DFT results

## H-capped silicon (100)-(2×1) surface, one H on each atom of the dimers, (2,4-dimethylpentadienyl)(ethylcyclopentadienyl)ruthenium adsorbed, surface cell area 1.18 nm², p = 10 Pa
transition-state theory on rev-vdW-DF2//r2SCAN+rVV10 results
remark: not checked against measurements; crowded by its periodic images
base-10 logarithm of the equilibrium fractional coverage of the intact adsorbate at 250 °C, without reactions: -8.6

## gaseous CoOBr2, name: dibromooxocobalt
ωB97X-D3(BJ) results
zero-point energy correction: 0.119 eV

## melt-quenched amorphous InGaZnO4 (quench rate 270 K/ps), O atom (bonded to 2 In, 1 Ga and 1 Zn; 3.67 Å from the defect) at interstitial H (charge -1; as a hydroxyl; nearest metals Zn at 2.2 Å, Zn at 2.3 Å, In at 2.5 Å, In at 2.6 Å and In at 2.7 Å)
r²SCAN results
remark: such values missed their lab check; a learned potential made the glass; metals trap two of the electrons, and in HSE06 such forms are almost never as stable as charge +1; includes a lasting rearrangement of the glass
C_Q(¹⁷O): 2.36 MHz
ηQ: 0.23

## Si at the Σ5 (310)[001] symmetric tilt grain boundary in fcc Ir, solute in interstitial positions, 1.07 per nm² of boundary area
LAK + Landauer transport results
remark: the same calculation in r2SCAN missed its lab check on pure metals' clean boundaries; may not be converged
ΔRA relative to the clean boundary: -0.017 fΩ m²
Sharvin-corrected specific resistance: 0.803 fΩ m²
mean electron reflectance: 61.8 %
areal Landauer conductance: 0.7695 ×10¹⁵ S/m²

## aqueous Ge-H bond breaking on germanium (GeH(GeH3)(OH)-H cluster) with HF as the etching species, 3 additional explicit water molecules, 1 M etchant, direct pathway without adduct formation
r2SCAN-D4/SMD//B3LYP-D4 results
remark: this method missed its lab check
ΔG of the reactant complex vs. separated reactants (25 °C): 15.5 kJ/mol
ΔG(separated reactants → TS) at 25 °C for Ge–H rupture accompanied by Ge–F formation and 4 H transfers: 103.3 kJ/mol
ΔG of the product complex vs. separated reactants (25 °C): -14.9 kJ/mol

## gas-phase dissociative electron attachment e⁻ + StBu → (CH3)2CS⁻ + CH3, parent molecule: tert-butanethiyl radical
B2GP-PLYP-D3(BJ)//ωB97X-D3(BJ) results
remark: not checked against measurements
thermochemical threshold at 0 K: 1.08 eV

## 5-layer stack of BN in Ab Bc Ca Ab Bc stacking, registry given bottom first, anions in caps
r2SCAN+rVV10 results
remark: not checked against measurements
M-valley conduction band edge Ec relative to the vacuum level on the upper side: -1.068 eV
share of the CBM partial charge density in layer 1 from the bottom: 2 %
share of the CBM partial charge density in layer 2 from the bottom: 8 %
share of the CBM partial charge density in layer 3 from the bottom: 24 %
share of the CBM partial charge density in layer 4 from the bottom: 39 %
share of the CBM partial charge density in layer 5 from the bottom: 27 %

## the reaction CoCl2* + SiI3* → CoCl* + SiClI3* on Si-terminated CoSi2(111)
harmonic transition-state theory on rev-vdW-DF2 results
remark: this method missed its lab check on barriers; further bonds break past the saddle
base-10 logarithm of the per-site forward rate constant in s⁻¹ at 200 °C and unit coverages: 2.6
base-10 logarithm of the per-site forward rate constant in s⁻¹ at 300 °C and unit coverages: 4.5
base-10 logarithm of the per-site forward rate constant in s⁻¹ at 400 °C and unit coverages: 5.8
log10 of the reverse rate coefficient in s⁻¹ per surface site at 300 °C, for unit coverages of the reacting species: 13.1

## the gas-phase dissociation SnOI2⁻ → SnOI + I⁻
ωB97M-V//ωB97X-D3(BJ) results
remark: not checked against measurements
ΔE_diss(0 K): 1.75 eV

## α-cristobalite SiO2(101) surface with 4.9 single silanol groups per nm², C atom (in C9H21HfO3; bonded to 3 H and C; one of 6 alike) of the adsorbed product of the step O-H* + Hf(OiPr)4 → O-Hf(OiPr)3* + iPrOH, adsorbed at a surface density of 0.61 × 10¹⁴ per cm²
r2SCAN+rVV10 results
remark: the product may have lower forms
d_C-H: 1.09 Å
internuclear distance of the carbon-carbon bond: 1.52 Å
vertical offset Δz from the highest non-H atom of the pre-adsorption surface: 3.5 Å

## RuO3(OH)* → RuO4* + H* on the Al-terminated RuAl(100) surface
harmonic transition-state theory on rev-vdW-DF2 results
remark: this method missed its lab check on barriers
log10 kf(200 °C) in s⁻¹: -0.6
log10 kf(300 °C) in s⁻¹: 1.7
log10 kf(400 °C) in s⁻¹: 3.3

## non-polar Pbcn phase of HfO2 with 6.25% of the cations replaced by Ce, in-plane cell vectors of the polar phase's (111) plane scaled by +3% biaxial strain, own orientation of lowest energy, one special quasi-random Hf30Ce2O64 cell
r2SCAN+rVV10 results
unit-cell volume per cation site: 36.70 Å3
average in-plane stress (positive = tensile, negative = compressive): 3.1 GPa

## 2H-aluminum nitride, substitutional beryllium impurity at the aluminum site next to a substitutional magnesium impurity at the aluminum site, charge 0, C1 symmetry, atom: the defect's Be, with 3 N as neighbours
HSE06 at r2SCAN's lattice results
Einstein frequency along the stiffest axis (all other atoms fixed): 685 1/cm

## elementary step CH3OH* → CH3O* + H* at the Co/Si-terminated (100) surface of CoSi
harmonic transition-state theory on r2SCAN+rVV10//rev-vdW-DF2 results
remark: the same calculation in rev-vdW-DF2 missed its lab check on barriers; the slab's lower magnetic state isn't used
log10 kf(200 °C) in s⁻¹: 5.4
log10 kf(300 °C) in s⁻¹: 6.6
log10 kf(400 °C) in s⁻¹: 7.5
reactive sticking coefficient at 300 °C (log10): -1.4

## amorphous Al2O3 film surface with an areal OH density of 7.2/nm², MoOCl4 adsorbed, surface cell area 1.11 nm²
r2SCAN+rVV10 results
remark: includes a surface proton's move; one patch of a glass that a learned potential made; the slab has a lower form
adsorption-induced change in cell dipole moment, positive with the positive end outward: -0.26 e Å
ZPVE contribution to the adsorption energy: 0.07 eV
harmonic adsorption entropy at 250 °C and 1 bar: -188 J/(mol K)

## wurtzite CdS (P63mc), interstitial Mg
HSE06 results
remark: a further charge may be stable; a lower state may be missing; this method missed its lab check
most positive thermodynamically stable charge state: 2 e
lowest stable charge state q: 0.00 e

## elementary step CCCC* → CCC* + C* on the Si termination of MnP-type RhSi(011) in the b < a < c cell setting
RPBE//rev-vdW-DF2 results
remark: not checked against measurements
surface reaction energy ΔE, each adsorbate in its own cell: 1.38 eV

## the reaction Ti(NH2)CpCl* → TiCp(NH)Cl* + H* on N/Ti-terminated TiN(100)
optB88-vdW//rev-vdW-DF2 results
remark: this method puts whole depositions too far uphill
surface reaction energy ΔE, each adsorbate in its own cell: 0.42 eV

## reaction Ru(Me-amd)2* + H* → Ru(Me-amd)* + HMe-amd* on Ru(10-11), HMe-amd: N,N'-dimethylacetamidine, Me-amd: N,N'-dimethylacetamidinate
optB88-vdW//rev-vdW-DF2 results
remark: this method puts whole depositions too far uphill
surface reaction energy ΔE, each adsorbate in its own cell: 0.47 eV

## dissociative electron attachment to gas-phase CHF=CH forming CHFC⁻ + H, parent molecule: 2-fluorovinyl radical
r2SCAN-D4//ωB97X-D3(BJ) results
remark: not checked against measurements
thermochemical threshold at 0 K: 2.36 eV

## (CH3)3CNH2 adsorbed on Al-terminated Al3Ta(110)
RPBE//rev-vdW-DF2 results
remark: the same calculation in rev-vdW-DF2 missed its lab check
adsorption energy ΔE_ads (exothermic negative): -0.44 eV
formation energy referenced to gas-phase CH4, NH3 and H2: 2.89 eV

## gas-phase dissociative ionization e⁻ + CH2=CHCN → CHCHCN⁺ (rearranged) + H + 2 e⁻, parent molecule: acrylonitrile
PBE0-D3(BJ)//ωB97X-D3(BJ) results
thermochemical threshold at 0 K: 13.64 eV

## amorphous 1:3:2 indium-gallium-zinc oxide, In atom (bonded to 5 O; 3.96 Å from the defect) at an O vacancy holding one H (charge -1; as H on metal; the missing O was bonded to 2 In, 1 Ga and 1 Zn; nearest metals Ga at 1.8 Å, In at 1.9 Å, Zn at 2.6 Å, In at 3.0 Å and Ga at 3.6 Å)
r²SCAN results
remark: not checked against measurements; a learned potential made the glass; it may ionize in a larger cell; metals trap two of the electrons, and in HSE06 such forms are almost never as stable as charge +1; without the cell's charged background, about 0.2 eV higher per unit of positive charge; with the core hole its sign may differ
In 1s XPS binding energy shift (initial-state approximation) referenced to the mean of all In sites in the defect-free film: 0.26 eV
initial-state In 1s core-level shift (CLS) from the same atom's binding energy in the pristine structure: 0.30 eV

## a free-standing (111) film of 3 cation layers cut from monoclinic (P21/c) HfO2, bare
HSE06 on r2SCAN+rVV10 geometries results
remark: not checked against measurements
surface energy σ (mean of both faces): 1.33 J/m^2
energy with respect to the bulk monoclinic (P21/c) phase: 672.4 meV per cation
magnitude of the vacuum-level step across the film: 0.00 eV

## La-Ni-In compound LaNiIn (#189), r²SCAN geometry
r2SCAN + Boltzmann transport with a constant relaxation time results
remark: this method missed its lab check on Hall coefficients for a constant mean free path; so anisotropic that a polycrystal's value can lie far from the mean
ordinary low-field Hall coefficient RH for B ∥ a at 295 K (negative for electrons): 3.24 ×10⁻¹⁰ m³/C
normal Hall coefficient at 295 K in a weak magnetic field parallel to c (negative for n-type conduction): 8.17 ×10⁻¹⁰ m³/C
orientationally averaged weak-field ordinary Hall coefficient at 295 K: 4.88 ×10⁻¹⁰ m³/C

## reactant complex of the gas-phase abstraction Ru(cymene)(chd) + H → Ru(cyclo[C(CH(CH2)(CH3))CHCHC(CH3)CHCH])(chd) + H2, doublet; chd: 1,3-cyclohexadiene, cymene: p-cymene
ωB97X-D3(BJ) results
C-H bond length (bond that breaks during the reaction): 1.10 Å
bond order (Mayer) of the C–H bond broken on going from reactants to products: 0.96
interatomic distance for the H-H bond made in the reaction: 2.70 Å
MBO(H–H) for the bond made in the reaction: 0.00

## m-zirconia, substitutional germanium impurity at the zirconium site
r2SCAN with HSE06 band edges results
remark: a further charge may be stable
lowest stable charge state q: -2 e

## fcc-Rh(111)/melt-quenched-TaN/fcc-Rh(111) stack with a barrier of about 10 Å, lowest-energy structure out of 3 small models, stacking bottom to top, close-packed rows parallel, leads twin-related to each other
GGA-PBEsol results
remark: the same calculation in r2SCAN missed its lab check; a learned potential made the glass; the film is partly ordered
rigid work of separation at the weakest rigid cut: 3.93 J/m^2
relaxed work of separation at the weakest rigid cut: 3.83 J/m^2
rigid W_sep at the lower Rh/TaN interface: 5.79 J/m^2
rigid work of adhesion of the TaN/top Rh interface: 6.46 J/m^2

## a-Si3N4 with an areal density of 4.3 per nm² for NH2 and 4.3 per nm² for NH, reaction [C2H3O2]* + Mo(C6H6)2 → [C2H3O2]Mo(C6H6)* + C6H6 at a full inhibitor layer of acetic acid (bound by AcOH + NH2* → C2H3O2* + NH3; 4.3 per nm²), surface cell area 1.16 nm²
optB88-vdW//r2SCAN+rVV10 results
remark: not checked against measurements; a structure isn't fully relaxed; its edge-sharing tetrahedra may be unusually reactive; one patch of a glass that a learned potential made; the slab has a lower form
reaction energy from the separated reactants to the adsorbed products: -0.31 eV
overall reaction energy, separated reactants to separated products: 1.14 eV

## activated complex of the bimolecular gas-phase abstraction in which RhCl(PF3)2 and CH3 react to form Rh(PF3)2 and CH3Cl, doublet pathway
ωB97X-D3(BJ) results
magnitude of the imaginary vibrational frequency: 640 1/cm
length of the additional Rh-C bond between the two reactants: 2.39 Å
Rh-C MBO (additional reactant–reactant bond): 0.36
Hirshfeld charge of the first reactant fragment: -0.12 e
total spin population on the atoms of the first reactant: 0.79

## La-Rh compound La4Rh3 (#220), r²SCAN geometry
HSE06 results
average carrier speed at the Fermi level: 3.45 ×10⁵ m/s

## H2F3⁻-induced splitting of the Si–N bond of the water-solvated silicon nitride cluster Si(OH)3-N(SiH3)2, 3 extra explicit H2O, [etchant] = 1 M, associative pathway
LC-ωPBE-D3(BJ)/SMD//B3LYP-D4 results
remark: this method missed its lab check; the change with temperature is unreliable; ωB97M-V's Si-N barriers are far below those from measured etch rates
log10 of the pseudo-first-order Eyring rate constant per bond in s⁻¹ at 80 °C and 1 mol/L etchant: 2.3